tetragonal UNTe in P4/nmm; DFT (r2SCAN); mean Bader charge on uranium atoms: 2.17 e; mean Bader charge on nitrogen atoms: -1.45 e; mean Bader charge on tellurium atoms: -0.72 e
orthorhombic Sr2ZnSnSe5 in Cmc2_1; r²SCAN+rVV10; mean Bader charge on strontium atoms: 1.52 e; mean Bader charge on zinc atoms: 0.78 e; mean Bader charge on tin atoms: 1.36 e; mean Bader charge on selenium atoms: -1.04 e